Simulation summary

Q: What does DFT (r2SCAN) give for Nd3Co13B2 (space group P6/mmm)?
A: The formation energy from the elements is -0.1 eV/atom.

Q: What does DFT (r2SCAN) give for Tm₂Ba₃O₆ (space group I4/mmm)?
A: The formation energy from the elements is -3.3 eV/atom.

Task: estimate the r2SCAN+rVV10 result for ThNbGe2 (space group Pnma).
Answer: formation energy from the elements -0.6 eV/atom

Task: estimate the DFT (r2SCAN) result for BeNb₃C (space group Cmcm).
Answer: formation energy from the elements -0.4 eV/atom

Q: What does DFT (r2SCAN) give for Ga₃Zn₉Mo₂ (space group P-3m1)?
A: The formation energy from the elements is -0.1 eV/atom.

Q: What does DFT (r2SCAN) give for IrHgIn3 (space group Pm-3m)?
A: The formation energy from the elements is -0.2 eV/atom.

Q: What does hybrid DFT (HSE06) give for ordered SrZr₀.₇₅Ti₀.₂₅O₃ (space group P-1)?
A: The formation energy from the elements is -3.4 eV/atom.

Task: estimate the DFT (r2SCAN) result for Cd₄PdSr (space group Pmma).
Answer: formation energy from the elements -0.4 eV/atom

Q: What does DFT (r2SCAN) give for barium magnesium tantalate (space group P-3m1)?
A: The formation energy from the elements is -3.3 eV/atom.

Q: What does r2SCAN+D4 give for anti-CdI2-type dititanium oxide (space group P-3m1)?
A: The formation energy from the elements is -2.0 eV/atom.

Task: estimate the DFT (r2SCAN) result for Al₇AgBa₂ (space group P-4m2).
Answer: formation energy from the elements -0.3 eV/atom

Q: What does r2SCAN+rVV10 give for In₂IrSr (space group Cmcm)?
A: The formation energy from the elements is -0.5 eV/atom.